Computed values

| compound | system | method | remark | result |
|---|---|---|---|---|
| CH₃-Si(111) (every atop Si site bearing one CH₃) | etch step (*Si)3Si(CH3) + H2O(g) + H2O(g) → (*Si)3Si(OH) + CH4(g) + H2O(g) (H2O replacing CH3, with a second H2O as the proton's relay), A_cell = 1.15 nm² | HSE06-D3(BJ)//r²SCAN+rVV10 with a CCSD(T) cluster correction | r2SCAN+rVV10 missed its lab check on barriers | activation energy Ea with respect to the adsorbed reactant state 3.71 eV; saddle-point energy relative to the separated-reactant asymptote 3.30 eV; reverse barrier from the adsorbed products 4.53 eV |
| a-SiO₂ (4.1 OH/nm²) | etch step (*O)3SiF + H2(g) → (*O)2SiHF + *OH (H2 breaking the Si-O back bond), Si site with initial bond lengths Si-F 1.58 Å and Si-O 1.60, 1.61, 1.63 Å, breaking the 1.63 Å bond, 1.45 nm² cell | HSE06-D3(BJ)//r²SCAN+rVV10 | r2SCAN+rVV10 missed its lab check on barriers; one patch of a glass that a learned potential made; one site of one small amorphous model; the reference surface relaxed to a lower form; the surface is metastable, as it has a lower form | activation energy Ea with respect to the adsorbed reactant state 2.39 eV; saddle-point energy relative to the separated-reactant asymptote 2.30 eV; Ea,rev 2.27 eV |